## Mn2STe (space group P21/m), -1.6% uniaxial strain along [001]
SevenNet-0 (machine-learned potential) results
energy relative to the unstrained cell: 1.012 meV/atom
uniaxial stress, positive in tension: -1.014 GPa

## NiPt5Ge2Si2 (space group Cm), -1% biaxial strain in the (001) plane
SevenNet-l3i5 (machine-learned potential) results
energy relative to the unstrained cell: 1.825 meV/atom
mean in-plane stress, positive in tension: -1.938 GPa

## GeBiSbTe4 (space group C2/m), -0.8% biaxial strain in the (001) plane
DFT (PBEsol) results
energy relative to the unstrained cell: 1.014 meV/atom
mean in-plane stress, positive in tension: -0.580 GPa

## Ti3Mg2O8 (space group P6_3mc), +1.5% uniaxial strain along [0001], other dimensions held
DFT (PBEsol) results
energy relative to the unstrained cell: 1.224 meV/atom
uniaxial stress, positive in tension: 2.521 GPa

## hafnium carbide (HfC) (space group R3m), +2.4% biaxial strain in the (11-20) plane, other dimensions held
DFT (PBEsol) results
energy relative to the unstrained cell: 18.06 meV/atom
mean in-plane stress, positive in tension: 7.535 GPa

## hcp Au (space group P63/mmc), +1% biaxial strain in the (11-20) plane
EAM (force field) results
energy relative to the unstrained cell: 1.853 meV/atom
mean in-plane stress, positive in tension: 1.819 GPa

## Al2GaScN4 (space group Pm), -1.6% biaxial strain in the (001) plane
PET-MAD-S 1.6 (machine-learned potential) results
energy relative to the unstrained cell: 6.038 meV/atom
mean in-plane stress, positive in tension: -5.252 GPa

## calomel (mercurous chloride), -1% biaxial strain in the (100) plane
SevenNet-0+D3(BJ) (machine-learned potential) results
energy relative to the unstrained cell: 0.474 meV/atom
mean in-plane stress, positive in tension: -0.264 GPa

## CoFe3 (space group P4/mmm), +1.5% biaxial strain in the (001) plane
EAM (force field) results
energy relative to the unstrained cell: 2.721 meV/atom
mean in-plane stress, positive in tension: 2.569 GPa

## Nb2CN (space group P4/mmm), +1.5% shear strain between [110] and [001]
SevenNet-l3i5 (machine-learned potential) results
energy relative to the unstrained cell: 0.582 meV/atom
shear stress: 1.107 GPa

## PbSi7C8 (space group P3m1), +0.75% uniaxial strain along [0001]
DFT-LDA results
energy relative to the unstrained cell: 0.914 meV/atom
uniaxial stress, positive in tension: 3.682 GPa

## ZnMg3O4 (space group C2/m), +4.5% shear strain between [100] and [010]
PET-OMAD-S+D3(BJ) (machine-learned potential) results
energy relative to the unstrained cell: 5.942 meV/atom
shear stress: 4.599 GPa

## Zn3S2Se (space group Imm2), -3% biaxial strain in the (010) plane, other dimensions held
MACE-MPA-0 (machine-learned potential) results
energy relative to the unstrained cell: 20.08 meV/atom
mean in-plane stress, positive in tension: -5.378 GPa

## Mo2W (space group P-3m1), +1% biaxial strain in the (0001) plane
EAM (force field) results
energy relative to the unstrained cell: 4.740 meV/atom
mean in-plane stress, positive in tension: 4.798 GPa

## Al2Cu2Co (space group R3m), +2% biaxial strain in the (0001) plane
PET-OMat-S (machine-learned potential) results
energy relative to the unstrained cell: 6.833 meV/atom
mean in-plane stress, positive in tension: 3.992 GPa

## ZnHgS2 (space group P3m1), +0.5% biaxial strain in the (10-10) plane
PBE+D3(BJ) results
energy relative to the unstrained cell: 0.323 meV/atom
mean in-plane stress, positive in tension: 0.436 GPa